{"formula": "w-aluminum nitride", "case": "defect pair of Zr at the Al position and Ti at the Al position, charge +1, spin 1/2, about Cs symmetry, nucleus: Ti with 4 N at 1.94 to 2.07 Å, part of the defect and with the most spin", "xc": "DD-PBE0 on HSE06 geometries", "remark": "not checked against measurements", "⁴⁷Ti QCC [MHz]": -29.7}
{"formula": "rutile titania", "sg": "P4_2/mnm, No. 136", "case": "defect pair of Ga at the Ti position and Ga at the Ti position, charge -1, spin 1/2, about C2 symmetry, nucleus: Ti with 6 O at 1.82 to 2.16 Å, 2.16 Å from the atom with the most spin", "xc": "r²SCAN on HSE06 geometries", "remark": "this charge is never the stable one", "⁴⁷Ti QCC [MHz]": -12.1, "net unpaired spin inside the atomic Voronoi polyhedron [electrons]": -0.021}